First-principles data

the lead tin oxide PbSnO₃ in I4/m was studied in r²SCAN, where its net moment equals 0.0 μB/atom.
the (100) Ti₈CN₇ surface in Fm3̄m was studied in RPBE, where its adsorption energy of H by RPBE equals 0.30 eV, its adsorption energy of N by RPBE equals 0.04 eV and its adsorption energy of H less that of N by RPBE equals 0.251 eV.
Zn₂AlO₂N in Cmc2₁ was studied in HSE06+D3, where its energy of formation equals -1.6 eV/atom.
Sc₃GeC in Pm3̄m was studied in r²SCAN, where its shear modulus equals 91 GPa and its Young's modulus equals 215 GPa.